DFT results

compound	space group	system	theory	remark	ΔE_sub [eV]
Sn2CuNiPd4	Pmmm	Zn(Ni) center, 1/4 substitution	MACE-MPA-0 (machine-learned potential)	-	-0.04
ZnMg3Ba4	P4/mmm	In(Zn) center, 1/4 substitution	r2SCAN+SOC	doubtful: it includes the strain energy of another functional's geometry	-0.81
Al6Pd4Ca	P-6m2	Pt(Pd) center (9-fold site), 1/12 substitution	DFT (PBEsol)	-	-0.69
Ta2GaC MAX phase	P63/mmc	Bi substituting for Ga, 1 in 8	PET-MAD-S 1.6 (machine-learned potential)	-	1.85
2H-NbSe2	-	Br(Se) center, 1/16 substitution	rVV10	-	-0.85
Al5Rh2	P63/mmc	Mg(Al) center (next to 8 Al and 4 Rh), 1/20 substitution	r2SCAN meta-GGA	-	0.55
chalcopyrite MgSiP2	I-42d	Zr(Mg) center, 1/10 substitution	r2SCAN+rVV10	doubtful: it includes the strain energy of another functional's geometry	1.39
CaSrRb2As2	P-4m2	Sb(As) center, 1/8 substitution	vdW-DF3-opt2	-	0.14
Ni2Ti4O	Fd-3m	Cu(Ni) center, 1/8 substitution	r2SCAN+rVV10	-	0.56
SnSe	I4/mmm	S(Se) center, 1/18 substitution	HSE06 hybrid DFT	-	0.08
γ-WO3	-	Ge(W) center (site 2 of 2), 1/8 substitution	LAK	doubtful: it includes the strain energy of another functional's geometry	6.85
Fe2Si3	P-3m1	Al(Fe) center, 1/18 substitution	TM	doubtful: it includes the strain energy of another functional's geometry	1.16
Zn2AgSr3Ba3	P31m	In(Zn) center, 1/6 substitution	AM05	doubtful: it includes the strain energy of another functional's geometry	-1.04
PtZr6Sb2	P31m	In(Sb) center, 1/12 substitution	DFT-LDA	doubtful: it includes the strain energy of another functional's geometry	1.44
Al4NiPt3Sr2	C222	Hf(Sr) center, 1/6 substitution	SevenNet-l3i5 (machine-learned potential)	-	0.50
Sn2Pd4ScY	R-3m	Sb(Sn) center, 1/8 substitution	SevenNet-l3i5 (machine-learned potential)	-	-0.21